Simulation summary

| crystal | space group | case | method | remark | energy of formation [eV] |
|---|---|---|---|---|---|
| CoNi6Pt | P-6m2, no. 187 | neutral nickel-site vacancy (VNi) (site 1 of 2), pure-element reservoirs, 24-atom supercell | DFT-r2SCAN | - | 1.2 |
| TaSn2Pt2Se10 | P-3m1 | neutral Ta-on-Sn antisite, 45-atom cell, from the pure elements | HSE06+D3(BJ) | doubtful: it includes the strain energy of another functional's geometry | -0.9 |
| Ca2RhZn3 | R-3m, no. 166 | neutral zinc-site vacancy (VZn), pure-element reservoirs, 24-atom supercell | PET-OMat-S (machine-learned potential) | - | 1.2 |
| La3Zn2Ga | Cmmm | neutral La vacancy (next to 4 Ga and 4 Zn), 24-atom cell, from the pure elements | PET-MAD-S 1.6 (machine-learned potential) | - | 0.9 |
| Au2Ba5Sr2 | P-3m1, no. 164 | neutral strontium self-interstitial (Sr_{i}), pure-element reservoirs, 36-atom supercell | SCAN+rVV10 | doubtful: it includes the strain energy of another functional's geometry | 1.3 |
| Na2MnSnSe4 | I-4 | neutral Na vacancy (site 2 of 2), 32-atom cell, from the pure elements | r2SCAN+rVV10 | doubtful: it includes the strain energy of another functional's geometry | 3.1 |
| CuNi2Sn | P4/mmm, no. 123 | neutral nickel-site vacancy (VNi), pure-element reservoirs, 32-atom supercell | DFT-r2SCAN | - | 0.7 |
| In2Ga3AsSb4 | Cm | neutral Ga vacancy (site 3 of 3), 30-atom cell, from the pure elements | DFT (LDA) | doubtful: it includes the strain energy of another functional's geometry | 2.3 |
| Pb2SeTe | Pmm2, no. 25 | neutral tellurium self-interstitial (Te_{i}), pure-element reservoirs, 32-atom supercell | MACE-MPA-0 (machine-learned potential) | doubtful | 0.9 |
| SnGe3S2Se2 | R3m | neutral Ge vacancy (site 2 of 3), 32-atom cell, from the pure elements | DFT-HSE06 | doubtful: it includes the strain energy of another functional's geometry | -0.1 |
| Mo2NbSe4Te2 | - | neutral tellurium-site vacancy (VTe) in a sheet, pure-element reservoirs, 27-atom supercell | WC | doubtful: it includes the strain energy of another functional's geometry | 2.1 |
| In7Y | Fm-3m, no. 225 | neutral interstitial oxygen (O_{i}), 32-atom simulation cell, Y-rich chemical potentials | DFT (LDA) | doubtful: it includes the strain energy of another functional's geometry | -3.1 |